Computed values

r2SCAN with semicore states predicts that a Zn atom (bonded to 4 O at 1.89 to 2.16 Å) in low-density amorphous InGaZnO₄ (5.53 g/cm³) (defect-free, quenched sample 4) (remark: such values missed their lab check; a learned potential made the glass) has an electric quadrupole interaction constant C_Q(⁶⁷Zn) of 40.8 MHz.